First-principles data

tetragonal LaPtInGa2 [P4/nmm] by r2SCAN meta-GGA -> shear modulus 33.4 GPa, Young's modulus 89.0 GPa, Poisson ratio 0.33, density 9.06 g/cm³, hydrostatic bulk modulus 89.6 GPa, universal anisotropy index 0.28
orthorhombic Yb3Cu6Sn5 [Immm] by r2SCAN meta-GGA -> mean Bader basin volume (Yb) 16.8 Å³, mean Bader basin volume (Cu) 15.7 Å³, mean Bader basin volume (Sn) 25.3 Å³
cubic ZrSb [P213] by r2SCAN meta-GGA -> absorption of a small sphere in water (400 to 700 nm) 12 μm²/μm³, absorption of a small sphere in water (700 to 1350 nm) 5.3 μm²/μm³
ZrGeTe4 [Cmc21] by r2SCAN+rVV10 -> bulk modulus 28 GPa
orthorhombic LaRh5Sb2 [Immm] by r2SCAN meta-GGA -> interband ε2 (3 eV) 12, interband ε2 (5 eV) 6.8
rhombohedral SrPt4ZnSb [R-3] by r2SCAN meta-GGA -> states at Fermi level with spin-orbit coupling 0.23 per eV per atom
triclinic Pd4Au5In [P-1] by r2SCAN meta-GGA -> resistivity times mean free path along worst axis 15.6 ×10⁻¹⁶ Ω m²
orthorhombic Co4GeB [Pnma] by r2SCAN meta-GGA -> states at the Fermi level 0.49 per eV per atom
ScPd2Pt5 [I4/mmm] by r2SCAN meta-GGA -> colour CIELAB (L*) 86, colour CIELAB (a*) -1, colour CIELAB (b*) 4, colour CIELAB (C*) 4
cubic Sc4NiGa12 [Im-3m] by r2SCAN meta-GGA -> absorption of a small sphere in water (400 to 700 nm) 11 μm²/μm³, absorption of a small sphere in water (700 to 1350 nm) 3.5 μm²/μm³
tetragonal Zr5TaFe4 [P4/mmm] by r2SCAN meta-GGA -> log moment slope with log volume 3.53, hydrostatic bulk modulus 123 GPa
C8H14S4 [P-1] by r2SCAN+rVV10 -> electrons per atom (filled shells, C 2p) 3.2, electrons per atom (filled shells, H 1s) 0.7, band centre from the valence band top (filled shells, H 1s) -5.39 eV, electrons per atom (filled shells, S 3p) 4.2, band centre from the valence band top (filled shells, S 3p) -2.48 eV